Calculated properties

At the optB86b-vdW on r2SCAN geometries level, Rh on N's site in Ta4N3 in I4/mmm (vacancy-ordered rock-salt structure, the lowest of the inequivalent sites) (remark: not checked against measurements) shows an E$_{sol}$(Rh) vs. bulk Rh and N$_2$ of 6.71 eV.

At the r2SCAN on r2SCAN+rVV10 geometries level, one triplet O2 molecule in GeO$_2$ in the amorphous state (site of lowest insertion energy in one supercell, nearest atom of the unperturbed glass 3.22 Å from its center, tightest contact O–O 3.14 Å) (remark: not checked against measurements; a learned potential made the glass; the search can miss sites where the gas takes an electron or reacts) shows a solution energy (relative to the free gas, negative if bound) of -0.10 eV.

According to HSE06 on r2SCAN geometries, an added Ir atom in a-MgSiO$_3$ (q = -1, E$_F$ = E$_g$/2 above the VBM, average of the lowest-energy sites of all cells) (remark: not checked against measurements; a learned potential made the glass) has a solution energy relative to a free Ir atom of -1.76 eV.

According to optB86b-vdW on r2SCAN geometries, a cadmium atom occupying a nitrogen lattice site in hexagonal VN in P$\bar{6}$m2, No. 187 (remark: not checked against measurements; a structure wasn't relaxed in its final electronic state) has an E$_{sol}$(Cd) vs. bulk Cd and N$_2$ of 13.00 eV.